compound; space group; system; theory; result; experimental value
LaAuAl₆; P4/mmm, #123; -; PET-OMAD-S (machine-learned potential); lowest Γ-point phonon frequency excluding acoustic modes (imaginary reported as negative) 45.82 cm⁻¹; -
MgPt₂In; P4/mmm, #123; -; r²SCAN; lowest Γ-point phonon frequency excluding acoustic modes (imaginary reported as negative) 90.25 cm⁻¹; -
hexagonal vanadium disilicide; -; biaxially strained by +2% in the (11-20) plane; r²SCAN; lowest Γ-point phonon frequency excluding acoustic modes (imaginary reported as negative) 158.4 cm⁻¹; -
RbCaSbI₆; P312, #149; biaxially strained by +0.75% in the (0001) plane; PET-OMAD-S (machine-learned potential); lowest Γ-point phonon frequency excluding acoustic modes (imaginary reported as negative) 15.16 cm⁻¹; -
AuBPAs; Pmm2, #25; -; PET-OMat-S (machine-learned potential); lowest Γ-point phonon frequency excluding acoustic modes (imaginary reported as negative) 102.0 cm⁻¹; -
Pb₃Sn₂SeTe₄; R-3m, #166; biaxially strained by +0.8% in the (11-20) plane; r²SCAN; lowest Γ-point phonon frequency excluding acoustic modes (imaginary reported as negative) -36.02 cm⁻¹; -
Mg4SnS5; Immm; -; r²SCAN; lowest Γ-point phonon frequency excluding acoustic modes (imaginary reported as negative) 73.71 cm⁻¹; -
ordered AlP₀.₅Sb₀.₅; R3m, #160; -; PBEsol; "lowest Γ-point phonon frequency excluding acoustic modes (imaginary reported as negative) 40.71 cm⁻¹; average κ_L at 300 K 18.03 W/m·K; lattice contribution to the thermal conductivity normal to the c axis at 300 K 21.82 W/m·K; directionally averaged lattice thermal conductivity at 300 K without isotope scattering 18.18 W/m·K"; -
ordered Sr₀.₅Ca₀.₅O; P4/mmm, #123; -; vdW-DF-cx; lowest Γ-point phonon frequency excluding acoustic modes (imaginary reported as negative) 139.7 cm⁻¹; -
Mo₂Ru; P-3m1, #164; -; PET-MAD-S 1.6 (machine-learned potential); lowest Γ-point phonon frequency excluding acoustic modes (imaginary reported as negative) 142.5 cm⁻¹; -
Mg₄Al; Immm, #71; -; SevenNet-l3i5 (machine-learned potential); lowest Γ-point phonon frequency excluding acoustic modes (imaginary reported as negative) 80.53 cm⁻¹; -
Nb₃MoO₆; R3, #146; -; r²SCAN; lowest Γ-point phonon frequency excluding acoustic modes (imaginary reported as negative) -155.4 cm⁻¹; -
Föppl-structure lithium peroxide; -; +2% equibiaxial strain in (11-20), other strain components zero; PBEsol; "lowest Γ-point phonon frequency excluding acoustic modes (imaginary reported as negative) 110.4 cm⁻¹; one-third of the trace of the high-frequency dielectric tensor 3.121; direction-averaged n(0) 1.767"; -
Pb₂Fe₂OS₂F₂; I4/mmm, #139; biaxially strained by -3% in the (001) plane; PBEsol; lowest Γ-point phonon frequency excluding acoustic modes (imaginary reported as negative) 48.69 cm⁻¹; -
wurtzite aluminum phosphide; -; under 1.5 GPa; PBEsol; "lowest Γ-point phonon frequency excluding acoustic modes (imaginary reported as negative) 95.92 cm⁻¹; average κ_L at 300 K 74.55 W/m·K; lattice contribution to the thermal conductivity normal to the c axis at 300 K 74.61 W/m·K; phonon thermal conductivity along the c-axis at 300 K 74.42 W/m·K; directionally averaged lattice thermal conductivity at 300 K without isotope scattering 74.55 W/m·K"; "AlP (cubic, F-43m) at ambient pressure: thermal conductivity 92 W/(m K); AlP (zincblende, F-43m) at ambient pressure: thermal conductivity 90 W/(m K) (298 K)"
VRuPtAu; Pmmm, #47; biaxially strained by -1.5% in the (100) plane; PBEsol; lowest Γ-point phonon frequency excluding acoustic modes (imaginary reported as negative) -26.22 cm⁻¹; -